CHCHCHCHCC(ads) → CCHCHCHCC(ads) + H(ads) on the Mo(111) surface / harmonic transition-state theory on r2SCAN+rVV10//rev-vdW-DF2 (remark: the same calculation in rev-vdW-DF2 missed its lab check on barriers) / log10 k_fwd (s⁻¹) at 200 °C 11.9 / log10 k_fwd (s⁻¹) at 300 °C 12.1 / log10 k_fwd (s⁻¹) at 400 °C 12.2 / 300 °C reverse rate constant per site at unit coverages, log10(k/s⁻¹) 5.9
SiF3(ads) → SiF2(ads) + F(ads) on the Ru(0001) surface / harmonic transition-state theory on rev-vdW-DF2 (remark: this method missed its lab check on barriers) / log10 k_fwd (s⁻¹) at 200 °C 1.6 / log10 k_fwd (s⁻¹) at 300 °C 3.6 / log10 k_fwd (s⁻¹) at 400 °C 5.0 / 300 °C reverse rate constant per site at unit coverages, log10(k/s⁻¹) 9.2
reaction Rh(Cp)* + O* → Rh* + cyclo[CH(O)CHCHCHCH]* on Rh(211) / harmonic transition-state theory on rev-vdW-DF2 (remark: this method missed its lab check on barriers; the saddle is only one stage's, and another may be higher; a much lower path may exist; DFT didn't follow the whole path) / log10(k_f/s⁻¹) at 200 °C, per site at unit coverages -11.0 / log10(k_f/s⁻¹) at 300 °C, per site at unit coverages -6.8 / log10(k_f/s⁻¹) at 400 °C, per site at unit coverages -3.8 / 300 °C reverse rate constant per site at unit coverages, log10(k/s⁻¹) 3.1